{"compound": "4H-SiC with SiO2 films on its polar faces (model 2)", "system": "Si atom (bonded to 3 C at 1.98 to 2.00 Å; 0.0 Å from the defect's centre; 0.5 Å into the 4H-SiC from the interface at the Si face (0001) of 4H-SiC) at a Si dangling bond (backed by three C) (charge -1; 0.5 Å into the 4H-SiC from the interface at the Si face (0001) of 4H-SiC) in a stack", "method": "PBEsol ΔSCF on HSE06 geometries", "remark": "atoms' shifts narrowly missed their lab check; one small model of the interface; the frozen core made Si's shifts 12% too large in test molecules", "core-level Si 2p binding-energy shift (relative to the mean line inside the 4H-SiC without the defect) [eV]": -1.99, "initial-state part of the Si 2p shift (relative to the mean line inside the 4H-SiC without the defect) [eV]": -1.79, "final-state (screening) part of the Si 2p shift (relative to the mean line inside the 4H-SiC without the defect) [eV]": -0.20}
{"compound": "(001)Si/SiO2 structure (model no. 2)", "system": "Si atom (bonded to 1 F at 1.58 Å and 3 O at 1.60 to 1.62 Å; bonded to the added F; 2.5 Å into the amorphous SiO2 from the interface) at an O vacancy with added 2 F (charge 0; 0.4 Å into the amorphous SiO2 from the interface) in a stack", "method": "PBEsol ΔSCF on HSE06 geometries", "remark": "atoms' shifts narrowly missed their lab check; one small model of the interface; the frozen core made Si's shifts 12% too large in test molecules", "core-level Si 2p binding-energy shift (relative to the same atom without the defect) [eV]": 0.41, "initial-state part of the Si 2p shift (relative to the same atom without the defect) [eV]": 0.10, "final-state (screening) part of the Si 2p shift (relative to the same atom without the defect) [eV]": 0.31}
{"compound": "Si (elemental silicon)", "system": "N_Si-O_i complex, charge -1, atom: Si with 1 O at 1.62 Å, 1 N at 1.78 Å and 2 Si at 2.34 to 2.43 Å, 1.6 Å from the defect", "method": "HSE06 ΔSCF on r2SCAN geometries", "remark": "such values missed their lab check; one k-point can split like atoms by about 0.3 eV; the frozen core may make Si's shifts 10 to 20% too large", "core-level Si 2p binding-energy shift (relative to the perfect crystal) [eV]": 1.17}